First-principles data

* intermetallic Sc2TiGa9 [P4/mmm], neutral titanium-on-gallium antisite defect (Ti_{Ga}) (site 3 of 4), 24 atoms/cell: HISS electronic density of states near the Fermi level (within about 0.4 eV) 0.321 states/eV per atom
* YSc5InN7 (yttrium scandium indium nitride) [R3m], neutral nitrogen vacancy (V_{N}) (site 2 of 7), 42 atoms/cell: DFT-PBEsol calculated widest band gap in the vicinity of the Fermi level 0.409 eV, calculated electronic gap between occupied and empty levels 0.000 eV
* Ir (iridium) [P6_3/mmc], (0001) surface, film thickness 6.6 Å: r²SCAN+SOC workfunction 5.70 eV [experimental value: Ir (fcc, Fm-3m): work function = 5.27 eV (298 K)]
* In3BiTe4 [I4/mmm], neutral Bi-on-Te antisite (next to 1 Bi and 5 In), 32-atom cell, from the pure elements: MACE-MPA-0 (machine-learned potential) formation enthalpy 0.66 eV
* intermetallic Fe2Ir [C2/m], (110) surface, film thickness 5.3 Å: DFT (LDA) workfunction 4.42 eV
* SrAuCuSi2 (strontium gold copper silicide) [I-4m2], zinc dopant on a copper site (Zn_{Cu}), 1 in every 5 substituted: rMS-RPBEl electronic density of states near the Fermi level (within about 0.4 eV) 0.296 states/eV per atom
* Y3Ni2Si2 (yttrium nickel silicide) [Immm], (010) surface, film thickness 8.1 Å: DFT-HSE06 calculated energy band gap 0.00 eV
* BaMgPtGe2 (barium magnesium platinum germanide) [I-4m2], (100) surface, film thickness 8.8 Å: DFT-PBEsol electronic density of states near the Fermi level (within about 0.2 eV) 0.507 states/eV per atom
* intermetallic Sc4PdGa3 [Pmm2], neutral gallium vacancy (V_{Ga}) (site 3 of 3), 32-atom supercell, referenced to the pure elements: optB88-vdW (remark: doubtful: it includes the strain energy of another functional's geometry) formation enthalpy 1.99 eV
* B2 MnNi [Pm-3m], silicon dopant on a nickel site (Si_{Ni}), 1 in every 16 substituted: PBEsol+DMFT max. long-lived d moment (PM state) 3.518 Bohr magnetons, maximum equal-time d-shell moment 3.673 Bohr magnetons
* CuCd2InS4 (copper cadmium indium sulfide) [Fmm2]: DFT-r2SCAN mean atomic volume 23.3 Å^3/atom
* monazite-type lead(II) selenate, (001) surface, film thickness 7.0 Å: MACE-MPA-0 (machine-learned potential) surface energy γ 0.22 J/m²
* K2PdF3Br [Amm2], (010) surface, 14.8 Å film: DFT-r2SCAN E_vac − E_VBM 4.94 eV
* ordered Cd0.5Hg0.5Te [Pm], neutral mercury vacancy (V_{Hg}) (site 2 of 3), 24-atom supercell, referenced to the pure elements: DFT-r2SCAN formation enthalpy 1.81 eV
* intermetallic Sc2Co2Zn, (100)-cut slab, roughly 10 angstroms thick, using the ordered phase's crystallographic axes: DFT-HSE06 workfunction 3.85 eV
* Ti2SiAsTe2 [P-4m2], sheet, 2 layers: rVV10 (remark: doubtful) energy of cleavage 0.47 J/m²
* La5Si3O [P63/mcm], F substituting for O, 1 in 4: DFT-PBEsol electronic density of states near the Fermi level (within about 0.4 eV) 0.734 states/eV per atom
* Zr4ZnCdO (zirconium zinc cadmium oxide) [P-1]: DFT-r2SCAN mean atomic volume 18.5 Å^3/atom
* Mn2Fe5Co [R3m], Ni substituting for Fe (site 5 of 5), 20% Ni: DFT (LDA) electronic density of states near the Fermi level (within about 0.4 eV) 1.592 states/eV per atom
* Cd2Hg8SeS3Te6 [Pm]: PET-MAD-S 1.6 (machine-learned potential) mean atomic volume 31.9 Å^3/atom
* ZnB2C8N8 (zinc tetracyanidoborate) [P-3m1]: rev-vdW-DF2 mean atomic volume 15.1 Å^3/atom
* Ba2Au3Sn4Ge (barium gold tin germanide) [P-4m2], neutral gold vacancy (V_{Au}) (4-fold site), 30-atom supercell, referenced to the pure elements: DFT-HSE06 (remark: doubtful: it includes the strain energy of another functional's geometry) formation enthalpy 1.14 eV
* Ba2AlTe4 [P21/m]: DFT (LDA) (remark: doubtful: the k-points may have missed a band edge, or a crossing of bands) electronic density of states near the Fermi level (within about 0.4 eV) 0.057 states/eV per atom
* BaNi2Ge (barium nickel germanide) [P6_3/mmc], tin dopant on a germanium site (Sn_{Ge}), 1 in every 8 substituted: DFT-r2SCAN substitutional energy 0.46 eV